orthorhombic Ni1 Si1 (Pnma), titanium atoms randomly occupying nickel lattice sites, c = 3.1/100 per lattice site, or 6% relative to Ni sites only by PBEsol -> Fermi-level DOS per atom 0.35 states/(eV atom)
dissociation of surface-bound cyclo[CH(SiCl)CHCHCHCH] into cyclo[CH(Si)CHCHCHCH]* and Cl* on Mo₅Si₃(110) terminated by Si by rev-vdW-DF2 (remark: not checked against measurements) -> ΔE of reaction with adsorbates at infinite separation -0.28 eV
amorphous mixed oxide of indium, gallium and zinc in the atomic proportions 4:1:1, O atom (bonded to 4 In; 3.97 Å from the defect) at an O vacancy holding two H (charge 0; as two H on metals; the missing O was bonded to 3 In; nearest metals In at 2.1 Å, In at 2.2 Å, In at 2.2 Å, In at 3.0 Å and In at 3.4 Å) by r2SCAN (remark: such values missed their lab check; a learned potential made the glass) -> ¹⁷O quadrupolar coupling constant C_Q 2.90 MHz, electric field gradient asymmetry parameter 0.84
clean Ru(0001), band of the C-H stretch of CH3 bonded to Ru and Si (the lower in wavenumber of 2 such; 2 modes per cell) at the reacting site before the step SiMe3* → SiMe2* + Me* (earlier: SiMe3(NMe2) dissociates at its bond to NMe2), cell covering 1.0 square nanometres by rev-vdW-DF2 (remark: not checked against measurements) -> out-of-plane IR intensity per cell 0.3 km/mol